First-principles data

1. Al₂Cu₂Ca₂Ba (R3̄m): optPBE-vdW V/N 28 Å³/atom
2. Ni₂CoSb₈ (P1̄): MACE-MPA-0 (machine-learned potential) V/N 23 Å³/atom